First-principles data

At the r2SCAN level, HfN3Ti2 [I4/mmm, tetragonal] shows a density of states N(E) averaged over approximately EF ± 0.4 eV of 0.377 states/eV per atom.
At the r2SCAN level, the laurionite-type BrHOPb (100) surface (10.9 Å thick) shows an ionization potential of 6.81 eV.
According to r2SCAN, Al13As4GeIn2P12 [P1, triclinic] (remark: doubtful) has a largest single-site spin moment (m_max) of 0.018 Bohr magnetons.
At the revPBE level, the (10-10) surface of InSn [P63/mmc] (4.0 Å film) (remark: doubtful: it includes the strain energy of another functional's geometry) shows a surface energy of 0.32 J m-2.
According to PBE, a neutral missing germanium atom in Ge2HfO8Si [Cmmm, orthorhombic] (24-atom simulation cell, with respect to the elemental phases) (remark: doubtful: it includes the strain energy of another functional's geometry) has a formation enthalpy of 9.46 eV.
At the PET-OMAD-S (machine-learned potential) level, Li3Cd [Fm-3m] shows a cell volume per atom of 17.7 Å³ per atom.
According to r2SCAN, the O5TiW (100) surface [Pmn2_1, orthorhombic] (9.5 Å thick) has an ionization potential of 6.85 eV.
According to PBE, Cu substituting for Mn in rutile MnF2 [P42/mnm] (1 in 8) has a M_tot per cell of 4 Bohr magnetons and a largest single-site spin moment (m_max) of 4.566 Bohr magnetons.
Measurements on Fe (Im-3m) find a mean surface energy of 2.17 J/m². According to CHGNet 0.3.0 (machine-learned potential), the bcc Fe (111) surface [Im-3m, cubic] (4.9 Å thick) has a surface energy of 1.84 J m-2.
At the MACE-MPA-0 (machine-learned potential) level, PbSn4Se5 [I4/mmm] shows a shear modulus (VRH average) of 19.76 GPa, a Young's modulus (Voigt–Reuss–Hill average) of 51.92 GPa, a C11 of 73.13 GPa, a C12 of 50.41 GPa, a C13 of 16.24 GPa and a C33 of 106.8 GPa.
According to r2SCAN, NiRhCuAl [Pmm2] has a theoretical band gap of 0.00 eV.
At the PBE level, an indium dopant on a tin site in CGe4Sn [P3m1, trigonal] (1-in-4 replacement) (remark: doubtful: it includes the strain energy of another functional's geometry) shows a substitutional energy of -0.07 eV.